compound; space group; method; result
PdCo2Ti8Sb4; No. 121; r²SCAN; "largest on-site spin moment (sphere-integrated) 0.34 μ_B; energy by which the best altermagnetic configuration is favored over the best non-altermagnetic one -2.9 meV per magnetic atom"
2H-molybdenum ditelluride; -; r²SCAN+rVV10; "average net Bader charge per Mo atom 0.68 e; average net Bader charge per Te atom -0.34 e"
Nb2Ba3O5S2; No. 139; r²SCAN; "plasma frequency 2.99 eV; Fermi velocity v_F (rms) 5.33 ×10⁵ m/s; resistivity–mean free path product (ρλ) 29.6 ×10⁻¹⁶ Ω m²; minimum plasma energy ħω_p 0.39 eV; largest principal plasma frequency 3.65 eV; product of resistivity and electron mean free path along the most favourable axis 19.8 ×10⁻¹⁶ Ω m²"
CrCsGeTe3; No. 11; r²SCAN+rVV10; V/N 33.4 Å3/atom